Calculated properties

[r2SCAN ΔSCF on r2SCAN+rVV10 geometries] pristine Ir(111), O atom (in C10H9Co2O4; bonded to C; O-C 1.17 Å; one of 2 alike) of reacted dicobalt hexacarbonyl tert-butylacetylene (split into C10H9Co2O4 (on Ir), 2 × CO (on Ir) and H (on Ir)), coverage 0.63 per nm² (remark: its lab check passed, but had no case like this; other products may be lower): O 1s BE (vs. EF, one-point calibration to experiment) = 530.94 eV
[PBEsol ΔSCF on r2SCAN+rVV10 geometries] non-crystalline Ta2O5 carrying 4.7 OH per nm² of surface, surface O atom (bonded to 2 Ta; 1.9 Å below the adsorbate-free surface's top heavy atom) beside the adsorbed product of the step O-H* + O-Ti(NMe2)3* → (O)2Ti(NMe2)2* + HNMe2 (earlier: Ti(NMe2)4 binds at O-H and loses NMe2 as HNMe2), coverage 0.79 per nm² (remark: its lab check passed, but had no case like this; one small patch, and a learned potential made the glass; the surface is metastable, as it has a lower form; the product may have lower forms): BE(O 1s) relative to E_vac of the surface prior to adsorption (single-line experimental calibration) = 535.04 eV, O 1s relative binding energy (substrate line set to zero) = -0.30 eV